the gas-phase dissociative electron attachment e⁻ + benzotriazole → C6H4N3⁻ (SMILES c1ccc2c(c1)[N]N=N2) + H | r2SCAN-D4//ωB97X-D3(BJ) (remark: not checked against measurements) | thermochemical onset at 0 K 0.91 eV
pristine bixbyite-type Y2O3(111), surface Y atom (bonded to 5 O, and to O of the adsorbate; 1.0 Å below the adsorbate-free surface's top heavy atom) beside reacted MoO2Cl2 (split into ClMoO2 (on O and Y) and Cl (on Y)), adsorbate coverage of 0.52 per nm² | r2SCAN ΔSCF on r2SCAN+rVV10 geometries (remark: its lab check passed, but had no case like this; other products may be lower; less sure for a transition metal in a compound) | Y 3d5/2 binding energy shift relative to the substrate peak 0.46 eV | Y 3d5/2 initial-state shift vs. the substrate line 0.40 eV | core-hole screening contribution to the Y 3d5/2 BE shift relative to the substrate signal 0.06 eV
gas-phase reaction As(OiPr)3 → AsH(OiPr)2 + Me2CO | ωB97M-V//PBE0-D3(BJ) (remark: not checked against measurements) | single-step barrier height in enthalpy at 298 K 205.9 kJ mol⁻¹ | one-step activation free energy at 298 K and 1 bar 209 kJ mol⁻¹ | one-step activation free energy at 500 K and 1 bar 210 kJ mol⁻¹ | one-step activation free energy at 700 K and 1 bar 210 kJ mol⁻¹
reaction Al(acac)* → Al* + acac* on Al/Sc-terminated Al3Sc(111), acac: acetylacetonate | optB88-vdW//rev-vdW-DF2 (remark: the same calculation in rev-vdW-DF2 missed its lab check; DFT didn't follow the whole path) | Ea from the adsorbed reactant 0.73 eV
reduced-density amorphous InGaZnO4 (ρ = 4.75 g cm⁻³), Zn atom (bonded to 4 O at 1.87 to 2.14 Å), non-defective cell, melt-quench realization 4 | LAK on r2SCAN geometries (remark: such values missed their lab check; a learned potential made the glass) | ⁶⁷Zn quadrupolar coupling constant C_Q 35.2 MHz
non-crystalline In–Ga–Zn oxide with [In]:[Ga]:[Zn] = 3:2:1, O atom (neighbours Ga at 1.83 Å (which has 4 O), In at 2.09 Å (4 O), In at 2.12 Å (5 O); 2.57 Å from the defect) at an O vacancy holding one H (charge 0; as H on metal; the missing O was bonded to 3 In; nearest metals In at 2.0 Å, In at 2.3 Å, In at 2.5 Å, In at 3.0 Å and In at 3.5 Å) | HSE06 on r2SCAN geometries (remark: a learned potential made the glass; it may ionize in a larger cell; this form is never the stable one in HSE06) | spin-up minus spin-down s-electron count in the atomic PAW sphere 0.005 electrons | p contribution to the atom's net spin in its projector augmented-wave (PAW) sphere 0.033 electrons
an O vacancy in amorphous In-Ga oxide (In:Ga = 3:1), mean over 7 sites with 3 In + 1 Ga around the O site | HSE (remark: a learned potential made the glass; not checked against measurements; the RPA puts such levels lower in energy; leaves out sites that trap nothing; some of its traps are shallow in r2SCAN, and may ionise in a larger cell) | (2+/0) charge transition level below the CBM -0.59 eV | Ec − E(+2/0), both charge states taken after any downhill hop -0.90 eV | +2/0 transition level below the conduction band, with both charges kept at one site -0.25 eV
Si(001)-2×1 surface without adsorbates, band of the antisymmetric deformation of SiH3 bonded to Sn (2 modes per cell) at the reacting site after the step SiH4(g) → SiH3* + H* (at the two atoms of one dimer (bare Si and bare Sn)), 2.4 nm² per periodic cell | GGA-PBEsol (remark: the product may have lower forms) | harmonic freq. (intensity-weighted avg.) 888 1/cm
CH3CNHCH* → CH3CNCH* + H* on Ir(111) | r2SCAN+rVV10//rev-vdW-DF2 (remark: not checked against measurements) | reaction energy relative to isolated adsorbed species, without coadsorbate interactions 0.63 eV
originally bare AlN(10-10) in which 2.2 N per nm² were replaced by 3 Cl apiece, reaction N(surface) + 3 HCl(g) → 3 Cl(surface) + NH3(g), 0.93 nm² slab cell | HSE06//r2SCAN+rVV10 (remark: not checked against measurements) | avg. reaction energy, zero to current coverage -4.62 eV | avg. reaction energy, initial coverage 1.1 nm⁻², final coverage as stated -4.24 eV
RhHCl → RhCl + H (gas phase) | ωB97M-V//ωB97X-D3(BJ) (remark: not checked against measurements) | bond dissociation energy at 0 K 2.46 eV
an antiparallel bilayer of HfS2 in AbC AcB stacking, at +2% biaxial strain, sites lettered from the bottom, anions in capitals | HSE06 on r2SCAN+rVV10 geometries (remark: not checked against measurements) | electrostatic potential offset Δφ of the upper layer relative to the lower (averaged over atomic positions) 3.7 mV
NbS (space group P-6m2), crystal structure from r2SCAN | HSE06 + Boltzmann transport with a constant mean free path (remark: the same calculation in r2SCAN missed its lab check) | Hall carrier concentration nH at 295 K (from the magnitude of the mean RH) 5.90 ×10²² cm⁻³ | μH/λ at 295 K (mean free path λ in nm) 1.31 cm² V⁻¹ s⁻¹
C2H4* on the Ni-terminated δ-Ni2Si(100) surface (axes b < a < c) | optB88-vdW//rev-vdW-DF2 (remark: the same calculation in rev-vdW-DF2 missed its lab check) | adsorbate binding energy (negative = attractive) -1.32 eV | formation energy with CH4(g) and H2(g) as reference states 1.00 eV
zinc blende GaAs (space group F-43m), point defect O_As, defect charge -1, O in a relaxed off-site position, scattering by free carriers excluded | HSE06 (partly with r2SCAN force constants) + T-matrix and Boltzmann transport (remark: the same calculation in r2SCAN missed its lab check on dopants that give free carriers; the defect's scattering is probably a little low; from a small supercell, whose images affect the defect strongly) | κL at 300 K with 1 × 10¹⁷ defects/cm³ 45.9 W/(m·K) | κL at 300 K with 1 × 10¹⁸ defects/cm³ 44.0 W/(m·K) | lattice thermal conductivity κl (300 K, 1e19 defects/cm³) 34.3 W/(m·K) | κL at 300 K with 1 × 10²⁰ defects/cm³ 15.4 W/(m·K) | lattice thermal conductivity at 300 K for a defect concentration of 1 × 10²¹ cm⁻³ 4.39 W/(m·K)
bare W(110), reaction MoCl5 → MoCl4* + Cl* at a full inhibitor layer of trimethoxy(phenyl)silane (bound by SiPh(OMe)3 → SiC9H13O3* + ½ H2; 1.3 per nm²), less one molecule per cell,, 1.48 nm² cell | rev-vdW-DF2//r2SCAN+rVV10 (remark: not checked against measurements; other bonds change too) | reaction energy with the products still adsorbed, referenced to the separated reactants -6.20 eV